- CO dissociation (CO* → C* + O*) on Mo(110) with atomic bromine preadsorbed at 6.2 nm⁻², A = 1.12 nm²: rev-vdW-DF2 (remark: the barrier may be too high, as the path starts above the reactants' lowest state) stretched C-O bond length in the TS geometry (bond breaking) 1.78 Å, imaginary frequency of the transition state (magnitude, rigid slab) 476 1/cm, total net Bader charge of the adsorbed species in the TS geometry -1.82 e, zero-point energy contribution to the forward activation barrier -0.05 eV
- dissociation of adsorbed HCOOH to adsorbed HCO and OH on the Ir(111) surface with CO preadsorbed at a coverage of 7.8 nm⁻², A = 1.03 nm²: rev-vdW-DF2 (remark: the layer rearranges into a higher form than its reference, and a lower one may exist) stretched C-O bond length in the TS geometry (bond breaking) 2.06 Å, imaginary frequency of the transition state (magnitude, rigid slab) 181 1/cm, total net Bader charge of the adsorbed species in the TS geometry -0.59 e, zero-point energy contribution to the forward activation barrier -0.05 eV